DFT results

Task: estimate the r2SCAN+rVV10 result for monoclinic CsC₄Bi₂Se (P2/m, monoclinic).
Answer: mass density 6.00 g/cc, formation energy with respect to competing phases 59 meV atom⁻¹, crystal binding energy relative to isolated atoms 5.20 eV atom⁻¹ and density of states at the Fermi energy 0.11 per eV per atom

Task: estimate the r2SCAN meta-GGA result for Ca6HfS8 (Fm-3m).
Answer: bulk elastic modulus 55 GPa

Q: What does r2SCAN meta-GGA give for the (001) surface of orthorhombic Hf₂AlSi₃ (hafnium aluminum silicide) (Amm2, orthorhombic) (slab: large)?
A: The meta-GGA (r2SCAN) adsorption energy for *H is 0.07 eV, the meta-GGA (r2SCAN) adsorption energy for *N is -0.95 eV and the E_ads(H) − E_ads(N) (r2SCAN) is 1.01 eV.

Q: What does r2SCAN+rVV10 give for MgTe (P3m1)?
A: The mass density is 3.66 g/cc, the formation energy with respect to competing phases is 39 meV atom⁻¹ and the crystal binding energy relative to isolated atoms is 3.15 eV atom⁻¹.
As measured, MgTe (phase not stated) has a cohesive energy of 132 kcal/mol (four-coordinate structure). As measured, MgTe (wurtzite, P63mc) has a density of 3.85 g/cm³.

Q: What does r2SCAN meta-GGA give for triclinic Li₅Ba₆Cu₅CdGe₄Si₂S₂₄ (P1, triclinic)?
A: The total magnetic moment per atom is 0.00 Bohr magnetons per atom.

Q: What does HSE06 hybrid DFT give for monoclinic KNaTiO₂(O₂) (C2/c, monoclinic)?
A: The formation energy is -2.07 eV atom⁻¹.

Task: estimate the r2SCANh result for triclinic Bi₅Hf₂Ta₁₅Nb₂O₅₄ (P1, triclinic).
Answer: cell volume per atom 12.9 Å3/atom

Task: estimate the r2SCAN meta-GGA result for Na2Dy8Ge6O24(O2) (P-3) (remark: 4f moments left out).
Answer: total magnetic moment per atom 0.00 Bohr magnetons per atom

Task: estimate the HSE06 hybrid DFT result for tetragonal Tl₂Si₃O₇ (P4̄2₁m, tetragonal).
Answer: calculated electronic band gap 4.31 eV

Q: What does r2SCAN meta-GGA give for orthorhombic Sr₂InN (strontium indium nitride) (Cmcm, orthorhombic)?
A: The mass density is 4.83 g/cc, the formation energy with respect to competing phases is 18 meV atom⁻¹, the crystal binding energy relative to isolated atoms is 3.34 eV atom⁻¹ and the density of states at the Fermi energy is 0.36 per eV per atom.

Task: estimate the r2SCAN meta-GGA result for orthorhombic MgCd₃O₄ (magnesium cadmium oxide) (Pmn2₁, orthorhombic).
Answer: bulk elastic modulus 111 GPa

Task: estimate the r2SCAN meta-GGA result for hexagonal Lu-Ti-Pt compound Lu₃Ti₂Pt₃ (P6₃/mcm, hexagonal).
Answer: largest local moment 0.69 Bohr magnetons, spontaneous magnetization 0.20 T, Fermi-level spin polarization magnitude 4 % and energy advantage of parallel spin alignment over the best alternative arrangement 18 meV per magnetic atom

Q: What does r2SCAN meta-GGA give for orthorhombic Ba₃La₄Ge₁₃ (barium lanthanum germanide) (Cmcm, orthorhombic)?
A: The mass density is 6.07 g/cc, the formation energy with respect to competing phases is 60 meV atom⁻¹, the crystal binding energy relative to isolated atoms is 4.29 eV atom⁻¹ and the density of states at the Fermi energy is 0.40 per eV per atom.

Q: What does r2SCAN+rVV10 give for UO2(SO4) (P-1)?
A: The formation energy is -2.36 eV atom⁻¹.
Experimentally, UO2(SO4) (phase not stated) has a formation enthalpy of -1845.1 kJ/mol, or -2.3904 eV/atom (298.15 K).

Q: What does r2SCAN meta-GGA give for monoclinic W-Ni-Rh-Ir compound W₅Ni₂Rh₂Ir₇ (Pm, monoclinic)?
A: The cell volume per atom is 14.1 Å3/atom.

Task: estimate the HSE06 hybrid DFT result for triclinic RbGa₃F₈ (rubidium gallium fluoride) (P1̄, triclinic).
Answer: calculated electronic band gap 6.69 eV

Task: estimate the r2SCAN meta-GGA result for BeAl2SnN4 (I-42m).
Answer: calculated E_g (direct) 2.96 eV

Task: estimate the r2SCAN meta-GGA result for tetragonal Nd-Ni-Ga compound NdNiGa (P4/nmm, tetragonal).
Answer: bulk elastic modulus 71 GPa

Task: estimate the r2SCAN+D4 result for UVO3(AsO4)(SeO4) (P-1).
Answer: cell volume per atom 16.1 Å3/atom

Task: estimate the HSE06 hybrid DFT result for rhombohedral Ca₃Cd₂As₂S₂ (R3̄m, rhombohedral).
Answer: calculated electronic band gap 1.79 eV

Task: estimate the r2SCAN meta-GGA result for Hf2Ge2SbTe (P4mm).
Answer: formation energy -0.61 eV atom⁻¹

Task: estimate the r2SCAN meta-GGA result for hexagonal Re-Pt compound RePt₂ (101̄0) (P6₃/mmc, hexagonal).
Answer: surface energy σ 2.20 J/m2

Task: estimate the an optimally tuned hybrid (PBE-based) result for monoclinic CdBe₄Te₅ (cadmium beryllium telluride) (P2₁, monoclinic).
Answer: SR exact-exchange weight from optimal tuning 34.9 % and ⟨r²⟩ − ⟨r⟩² of the Wannier function used for tuning 3.24 Å²

Q: What does HSEsol give for Mg6Cd6Sn12P23H (P1)?
A: The mass density is 4.19 g/cc.